DFT results

formula, space group, case, functional, remark, result
Ag2Na4I5Cl, "C2/m, monoclinic", -, HSE06, -, unit cell dimension a 7.853 Å; b-axis lattice constant 13.13 Å; cell parameter along the c axis 7.859 Å; crystallographic density Dx 4.330 g cm⁻³; ⟨dNN⟩ 2.927 Å; conventional unit cell angle β 112.3 degrees
VO, P63mc, -, r2SCAN, doubtful, E − E(R-3m) 33.01 meV/atom
thallium lutetium telluride (TlLuTe2), "P6_3/mmc, hexagonal", -, r2SCAN, -, Debye temperature derived from elastic moduli 164.7 K
WHf2Se3Te3, "P3m1, trigonal", -, LDA, -, density of states within about 0.2 eV of the Fermi energy 0.254 states/eV per atom
hafnium niobium sulfide (HfNbS4), "P-3m1, trigonal", uniaxial strain ε = +0.8% along [1-100], HISS, -, density of states within about 0.4 eV of the Fermi energy 0.279 states/eV per atom
ZnHg2Se2Te, "I-4m2, tetragonal", -, SevenNet-0 (machine-learned potential), without LO-TO splitting, highest optical phonon frequency at Γ 169 1/cm
NiAgPd2In2 intermetallic, "P3m1, trigonal", -, r2SCAN, -, E_f -0.3 eV/atom
Pb2GeO4, "I4/mmm, tetragonal", -, LDA, -, E_f -1.5 eV/atom
Ir3Pt2Ag intermetallic, "Cm, monoclinic", -, r2SCAN, -, density of states within about 0.2 eV of the Fermi energy 1.088 states/eV per atom
mercury sulfide (HgS), "P3_121, trigonal", -, r²SCAN+D3(BJ), doubtful, E − E(P3221) 142.2 meV/atom
AgAlGeO4, I-4, +2.4% biaxial strain in the (001) plane, CHGNet 0.3.0 (machine-learned potential), -, E_strain 2.916 meV/atom; half-trace of the in-plane stress tensor (compression negative) 1.321 GPa
K2CuCoH6, P-3m1, -, r2SCAN, -, average electron effective mass 0.84 m0
zinc chromium sulfide (Zn2CrS4), "P1, triclinic", -, rev-vdW-DF2, not the ground state, magnetic moment 0.1 μB per atom
V5MoFe4 intermetallic, "P4/mmm, tetragonal", -, PET-OMat-S (machine-learned potential), -, minimum optical phonon frequency ω_min at the Γ point (imaginary modes negative) 68.94 1/cm
YCrNi6 intermetallic, "P4/mmm, tetragonal", -, PBEsol, -, incompressibility 172 GPa
Y5CoHg4 intermetallic, "P4/mmm, tetragonal", at 2 GPa, PBEsol, -, V/N 23 A^3/atom
Co3Zn4 intermetallic, "R-3m, rhombohedral", using the Ir3Zn4 cell parameters, AM05, "doubtful: a control may not isolate what it is meant to, or may not be quite as described", magnetic moment 0.4 μB per atom
PdNi2, C2/m, -, PBEsol, -, density of states within about 0.2 eV of the Fermi energy 1.622 states/eV per atom; spin polarization P close to the Fermi level -80.52 %; maximum atom-resolved spin moment 0.737 μ_B
Cu8Ga intermetallic, "I4/mmm, tetragonal", uniaxial strain ε = +2% along [001], WC, -, density of states within about 0.2 eV of the Fermi energy 0.313 states/eV per atom
C2H6Hg, "P2_1/c, monoclinic", at 1.5 GPa, r²SCAN+D3(BJ), -, unit cell dimension a 3.701 Å; cell parameter along the c axis 6.806 Å; crystallographic density Dx 4.515 g cm⁻³; ⟨dNN⟩ 1.201 Å; smallest first-neighbour distance of mercury 2.099 Å; longest Hg bond length in the first coordination shell 2.099 Å
Sn3CGe2, "P-4m2, tetragonal", uniaxial strain ε = +0.75% along [001], PET-OMAD-S (machine-learned potential), -, V/N 24 A^3/atom
MnP-type PdSi, "Pnma, orthorhombic", at 3 GPa, PET-MAD-S 1.6 (machine-learned potential), -, incompressibility 161 GPa
AuBa2Se2Br, "R-3m, rhombohedral", -, SCAN, -, E_f -1.7 eV/atom
C6H6IP, P21/m, -0.8% uniaxial strain along [010], HSE06+D3, -, longest P bond length in the first coordination shell 1.722 Å
ordered SnS1.5Se0.5, "P-1, triclinic", "biaxially strained by -3.6% in the (001) plane, cell otherwise fixed", HSE06+D3(BJ), -, calculated min. direct gap 1.310 eV
Pb5Be2S5Se2, "Cm, monoclinic", -, PBEsol, -, calculated energy gap 0.7 eV
francium nickel fluoride (Fr2NiF6), "Fm-3m, cubic", -0.75% isotropic strain within the (001) plane, r2SCAN, -, calculated energy gap 2.3 eV
ZrCuAl intermetallic, "Imma, orthorhombic", using the TiCuAl cell parameters, PBEsol, -, density of states within about 0.2 eV of the Fermi energy 1.008 states/eV per atom; spin polarization P close to the Fermi level -0.55 %; maximum atom-resolved spin moment 0.178 μ_B
Cu10Au2In3Bi intermetallic, "Pmmm, orthorhombic", using the Pd10Au2In3Bi cell parameters, r2SCAN, -, calculated energy gap 0.0 eV
Ti2TaFe intermetallic, "I4/mmm, tetragonal", -, PET-OMat-S (machine-learned potential), -, shear modulus (VRH average) 57.05 GPa; VRH-averaged elastic modulus E 151.9 GPa; elastic tensor component C11 212.5 GPa; elastic tensor component C12 133.4 GPa; elastic tensor component C13 110.0 GPa; elastic tensor component C33 215.6 GPa
C7H10O5, "P2_1, monoclinic", at 3 GPa, GLLB-SC, doubtful, mh* (harmonic average over directions) 7.415 m0
Nb4Pt5Pd intermetallic, "P4/mmm, tetragonal", -, PBEsol, -, calculated energy gap 0.0 eV